formula; case; theory; remark; result
reaction Ir(CH2CHCHCH2)(Cp)* → Ir(cyclo[CCHCHCHCH])(CH2CHCHCH2)* + H* on Ir(111); -; RPBE//rev-vdW-DF2; -; energy of the transition state relative to the gas-phase reactant 0.97 eV
reaction SiH3Cl* → SiH3* + Cl* on Si-terminated C54-TiSi2(111) precovered with 10.3 Cl per nm²; slab cell with a surface area of 1.36 nm²; RPBE//rev-vdW-DF2; "the layer has a lower arrangement that the search missed; the barrier may be too high, as the path starts above the reactants' lowest state; the surface itself rearranges; counts from the reactant's rearranged layer; the top may be too high, as its layer is in a higher form than the reactant's; may include a further rebuilding of the surface"; energy of the transition state relative to the gas-phase reactant 3.43 eV
reaction cyclo[CH(CH(CH3)2)CH2CH2CH(CH3)CH2CH2]* → cyclo[C(CH(CH3)2)CH2CH2CH(CH3)CH2CH2]* + H* on Ru(10-15); -; RPBE//rev-vdW-DF2; -; energy of the transition state relative to the gas-phase reactant 1.45 eV
the reaction H2O* → OH* + H* on Si-terminated tetragonal MoSi2(112) precovered with 14.5 O per nm²; 1.24 nm² cell; rev-vdW-DF2; "this method missed its lab check on clean surfaces' barriers; the layer has a lower arrangement that the search missed; the barrier may be too high, as the path starts above the reactants' lowest state; the surface itself rearranges; the layer rearranges into a higher form than its reference, and a lower one may exist; may include a further rebuilding of the surface; any barrier to entering the layer is left out"; energy of the transition state relative to the gas-phase reactant 0.26 eV
H2O(a) → OH(a) + H(a) on the Rh(111) surface with a preadsorbed oxygen density of 7.9 atoms/nm²; slab cell with a surface area of 1.01 nm²; optB88-vdW//rev-vdW-DF2; "the same calculation in rev-vdW-DF2 missed its lab check on clean surfaces' barriers; the barrier may be too high, as the path starts above the reactants' lowest state; the layer rearranges into a higher form than its reference, and a lower one may exist; the search may have missed a lower arrangement of the layer"; "energy of the transition state relative to the gas-phase reactant 1.64 eV; energy of the transition state less that on the clean surface, both relative to the gas 1.20 eV"
CH3OH(a) → CH3O(a) + H(a) on the Mo(110) surface with a preadsorbed fluorine density of 7.1 atoms/nm²; slab cell with a surface area of 1.12 nm²; rev-vdW-DF2; "this method missed its lab check on clean surfaces' barriers; the barrier may be too high, as the path starts above the reactants' lowest state; the layer rearranges into a higher form than its reference, and a lower one may exist; any barrier to entering the layer is left out"; energy of the transition state relative to the gas-phase reactant -0.34 eV
decomposition of adsorbed Al(acac)(CH3)2 to adsorbed Al(CH3)2 and an adsorbed acetylacetonate ligand on the Al/Ir-terminated (110) surface of IrAl; acac: acetylacetonate; rev-vdW-DF2; "this method missed its lab check; the saddle has no imaginary mode on a rigid slab; the barrier may be far too high, as the path may not begin at the reactant's lowest pose; DFT didn't follow the whole path"; energy of the transition state relative to the gas-phase reactant -0.65 eV
dissociation of adsorbed H2 into 2 adsorbed H atoms on Si/Ti-terminated Ti5Si3(0001); -; RPBE//rev-vdW-DF2; "its magnetic state may differ from rev-vdW-DF2's; the program warned about an electronic state; the saddle is mainly another motion than the bond's breaking"; energy of the transition state relative to the gas-phase reactant -0.05 eV
splitting of chemisorbed SiH2Cl2 into adsorbed SiHCl2 and a hydrogen adatom on Si-terminated NiSi2(111); -; RPBE//rev-vdW-DF2; -; energy of the transition state relative to the gas-phase reactant 0.78 eV
dissociation of adsorbed Al(CH3)3 into adsorbed Al(CH3)2 and CH3 on Cl-precovered, Al-terminated θ-CuAl2(001) (8.2 Cl/nm²); slab cell with a surface area of 1.46 nm²; r²SCAN+rVV10//rev-vdW-DF2; "the same calculation in rev-vdW-DF2 missed its lab check on clean surfaces' barriers; the surface itself rearranges; the layer rearranges into a higher form than its reference, and a lower one may exist; any barrier to entering the layer is left out"; energy of the transition state relative to the gas-phase reactant 0.09 eV
*C2H2 → *CHC + *H on the Hf/N-terminated HfN(100) facet; -; RPBE//rev-vdW-DF2; -; energy of the transition state relative to the gas-phase reactant -0.33 eV
formation of SiCl2N(C(CH3)(NCH3))(CH3)* and Cl* from SiCl3N(C(CH3)(NCH3))(CH3)* on the Si-terminated (011) facet of RhSi in the MnP structure (indexed with b < a < c); -; r²SCAN+rVV10//rev-vdW-DF2; "the same calculation in rev-vdW-DF2 missed its lab check; the saddle is mainly another motion than the bond's breaking"; energy of the transition state relative to the gas-phase reactant -1.00 eV